Calculated properties

| Formula | Space group | Functional | Result |
|---|---|---|---|
| orthorhombic TiTaAuB | Cmcm, no. 63 | r²SCAN, harmonic | lowest Γ-point optical phonon frequency (r2SCAN, negative if imaginary) 84 1/cm; highest zone-centre mode frequency from r²SCAN, neglecting LO–TO splitting 577 1/cm; r2SCAN minimum phonon frequency ω_min over cell-doubling modes (< 0 if imaginary) 49 1/cm; largest imaginary phonon frequency (r2SCAN, given as negative, 0 if none) 0 1/cm; highest r2SCAN phonon frequency 628 1/cm; avg. phonon freq. (DFT, r2SCAN) 266 1/cm |
| hexagonal germanium ditelluride | P6₃mc, no. 186 | r²SCAN+D4, harmonic | lowest Γ-point optical phonon frequency (r2SCAN, negative if imaginary) 16 1/cm; highest zone-centre mode frequency from r²SCAN, neglecting LO–TO splitting 174 1/cm; r2SCAN minimum phonon frequency ω_min over cell-doubling modes (< 0 if imaginary) 11 1/cm; largest imaginary phonon frequency (r2SCAN, given as negative, 0 if none) 0 1/cm; highest r2SCAN phonon frequency 174 1/cm; avg. phonon freq. (DFT, r2SCAN) 96 1/cm |
| tetragonal LaTmO₂Te | I4mm, no. 107 | r²SCAN, harmonic | lowest Γ-point optical phonon frequency (r2SCAN, negative if imaginary) 65 1/cm; highest zone-centre mode frequency from r²SCAN, neglecting LO–TO splitting 478 1/cm; r2SCAN minimum phonon frequency ω_min over cell-doubling modes (< 0 if imaginary) 18 1/cm; largest imaginary phonon frequency (r2SCAN, given as negative, 0 if none) 0 1/cm; highest r2SCAN phonon frequency 574 1/cm; avg. phonon freq. (DFT, r2SCAN) 231 1/cm |
| AlHfF7 | P21/c | r²SCAN, harmonic | lowest Γ-point optical phonon frequency (r2SCAN, negative if imaginary) 77 1/cm; highest zone-centre mode frequency from r²SCAN, neglecting LO–TO splitting 750 1/cm; r2SCAN minimum phonon frequency ω_min over cell-doubling modes (< 0 if imaginary) 58 1/cm; largest imaginary phonon frequency (r2SCAN, given as negative, 0 if none) 0 1/cm; highest r2SCAN phonon frequency 751 1/cm; avg. phonon freq. (DFT, r2SCAN) 340 1/cm |
| orthorhombic BaLaAgTe₃ | Cmcm, no. 63 | r²SCAN+rVV10, harmonic | lowest Γ-point optical phonon frequency (r2SCAN, negative if imaginary) 30 1/cm; highest zone-centre mode frequency from r²SCAN, neglecting LO–TO splitting 144 1/cm; r2SCAN minimum phonon frequency ω_min over cell-doubling modes (< 0 if imaginary) -4 1/cm; highest r2SCAN phonon frequency 163 1/cm |
| orthorhombic Zn₃BeTe₄ | Pmn2₁, no. 31 | r²SCAN+rVV10, harmonic | lowest Γ-point optical phonon frequency (r2SCAN, negative if imaginary) 37 1/cm; highest zone-centre mode frequency from r²SCAN, neglecting LO–TO splitting 453 1/cm; r2SCAN minimum phonon frequency ω_min over cell-doubling modes (< 0 if imaginary) 23 1/cm; largest imaginary phonon frequency (r2SCAN, given as negative, 0 if none) 0 1/cm; highest r2SCAN phonon frequency 457 1/cm; avg. phonon freq. (DFT, r2SCAN) 163 1/cm |
| tetragonal zinc dihydride | I4̄2d, no. 122 | r²SCAN, harmonic | lowest Γ-point optical phonon frequency (r2SCAN, negative if imaginary) 140 1/cm; highest zone-centre mode frequency from r²SCAN, neglecting LO–TO splitting 1707 1/cm; r2SCAN minimum phonon frequency ω_min over cell-doubling modes (< 0 if imaginary) 43 1/cm; largest imaginary phonon frequency (r2SCAN, given as negative, 0 if none) 0 1/cm; highest r2SCAN phonon frequency 1718 1/cm; avg. phonon freq. (DFT, r2SCAN) 756 1/cm |
| orthorhombic GaBF₄ | Pnma, no. 62 | r²SCAN, harmonic | lowest Γ-point optical phonon frequency (r2SCAN, negative if imaginary) 30 1/cm; highest zone-centre mode frequency from r²SCAN, neglecting LO–TO splitting 1147 1/cm; r2SCAN minimum phonon frequency ω_min over cell-doubling modes (< 0 if imaginary) 23 1/cm; largest imaginary phonon frequency (r2SCAN, given as negative, 0 if none) 0 1/cm; highest r2SCAN phonon frequency 1153 1/cm; avg. phonon freq. (DFT, r2SCAN) 377 1/cm |
| tetragonal Nb₄N₅ | I4/m, no. 87 | r²SCAN, harmonic | lowest Γ-point optical phonon frequency (r2SCAN, negative if imaginary) 126 1/cm; highest zone-centre mode frequency from r²SCAN, neglecting LO–TO splitting 651 1/cm; r2SCAN minimum phonon frequency ω_min over cell-doubling modes (< 0 if imaginary) 96 1/cm; largest imaginary phonon frequency (r2SCAN, given as negative, 0 if none) 0 1/cm; highest r2SCAN phonon frequency 679 1/cm; avg. phonon freq. (DFT, r2SCAN) 376 1/cm |
| orthorhombic Gd₇HfV₇SiO₃₂ | I222, no. 23 | harmonic phonons (r²SCAN, with PBEsol+U's Born charges) | lowest Γ-point optical phonon frequency (r2SCAN, negative if imaginary) 50 1/cm; highest zone-centre mode frequency from r²SCAN, neglecting LO–TO splitting 959 1/cm; r2SCAN minimum phonon frequency ω_min over cell-doubling modes (< 0 if imaginary) 36 1/cm; largest imaginary phonon frequency (r2SCAN, given as negative, 0 if none) 0 1/cm; highest r2SCAN phonon frequency 993 1/cm; avg. phonon freq. (DFT, r2SCAN) 388 1/cm |
| CsZnIn2As3 | P42/mmc | r²SCAN+rVV10, harmonic | lowest Γ-point optical phonon frequency (r2SCAN, negative if imaginary) 37 1/cm; highest zone-centre mode frequency from r²SCAN, neglecting LO–TO splitting 257 1/cm; r2SCAN minimum phonon frequency ω_min over cell-doubling modes (< 0 if imaginary) 27 1/cm; largest imaginary phonon frequency (r2SCAN, given as negative, 0 if none) 0 1/cm; highest r2SCAN phonon frequency 257 1/cm; avg. phonon freq. (DFT, r2SCAN) 126 1/cm |
| La12ThAl3N6 | P4/mmm | r²SCAN, harmonic | lowest Γ-point optical phonon frequency (r2SCAN, negative if imaginary) 37 1/cm; highest zone-centre mode frequency from r²SCAN, neglecting LO–TO splitting 376 1/cm; r2SCAN minimum phonon frequency ω_min over cell-doubling modes (< 0 if imaginary) 20 1/cm; largest imaginary phonon frequency (r2SCAN, given as negative, 0 if none) 0 1/cm; highest r2SCAN phonon frequency 410 1/cm; avg. phonon freq. (DFT, r2SCAN) 159 1/cm |